{"formula": "orthorhombic In2W3O12", "xc": "DFT-r2SCAN", "phonon free energy Fph(50 K) [meV per atom]": 69, "phonon free energy Fph(100 K) [meV per atom]": 66, "phonon free energy Fph(200 K) [meV per atom]": 53, "phonon free energy Fph(298 K) [meV per atom]": 31, "phonon free energy Fph(600 K) [meV per atom]": -70, "phonon free energy Fph(1000 K) [meV per atom]": -257}
{"formula": "ZnNiF6", "sg": "R-3", "xc": "r2SCAN+U", "phonon free energy Fph(50 K) [meV per atom]": 60, "phonon free energy Fph(100 K) [meV per atom]": 59, "phonon free energy Fph(200 K) [meV per atom]": 49, "phonon free energy Fph(298 K) [meV per atom]": 31, "phonon free energy Fph(600 K) [meV per atom]": -61, "phonon free energy Fph(1000 K) [meV per atom]": -240}
{"formula": "BeP2O6", "sg": "P21/c", "xc": "DFT-r2SCAN", "phonon free energy Fph(50 K) [meV per atom]": 109, "phonon free energy Fph(100 K) [meV per atom]": 108, "phonon free energy Fph(200 K) [meV per atom]": 102, "phonon free energy Fph(298 K) [meV per atom]": 91, "phonon free energy Fph(600 K) [meV per atom]": 30, "phonon free energy Fph(1000 K) [meV per atom]": -100}
{"formula": "Ni3Sn-type Mn3Sn", "xc": "DFT-r2SCAN", "phonon free energy Fph(50 K) [meV per atom]": 28, "phonon free energy Fph(100 K) [meV per atom]": 24, "phonon free energy Fph(200 K) [meV per atom]": 5, "phonon free energy Fph(298 K) [meV per atom]": -26, "phonon free energy Fph(600 K) [meV per atom]": -163, "phonon free energy Fph(1000 K) [meV per atom]": -405}
{"formula": "MnPt7", "sg": "Fm-3m", "xc": "DFT-r2SCAN", "phonon free energy Fph(50 K) [meV per atom]": 23, "phonon free energy Fph(100 K) [meV per atom]": 17, "phonon free energy Fph(200 K) [meV per atom]": -7, "phonon free energy Fph(298 K) [meV per atom]": -43, "phonon free energy Fph(600 K) [meV per atom]": -196, "phonon free energy Fph(1000 K) [meV per atom]": -460}
{"formula": "orthorhombic YAlO3", "xc": "DFT-r2SCAN", "phonon free energy Fph(50 K) [meV per atom]": 75, "phonon free energy Fph(100 K) [meV per atom]": 75, "phonon free energy Fph(200 K) [meV per atom]": 69, "phonon free energy Fph(298 K) [meV per atom]": 56, "phonon free energy Fph(600 K) [meV per atom]": -16, "phonon free energy Fph(1000 K) [meV per atom]": -166}
{"formula": "NdTeCl", "sg": "P4/nmm", "xc": "r2SCAN+rVV10", "phonon free energy Fph(50 K) [meV per atom]": 24, "phonon free energy Fph(100 K) [meV per atom]": 19, "phonon free energy Fph(200 K) [meV per atom]": -5, "phonon free energy Fph(298 K) [meV per atom]": -40, "phonon free energy Fph(600 K) [meV per atom]": -192, "phonon free energy Fph(1000 K) [meV per atom]": -452}
{"formula": "MgSbAsO6", "sg": "P-31c", "xc": "DFT-r2SCAN", "phonon free energy Fph(50 K) [meV per atom]": 80, "phonon free energy Fph(100 K) [meV per atom]": 79, "phonon free energy Fph(200 K) [meV per atom]": 73, "phonon free energy Fph(298 K) [meV per atom]": 61, "phonon free energy Fph(600 K) [meV per atom]": -9, "phonon free energy Fph(1000 K) [meV per atom]": -156}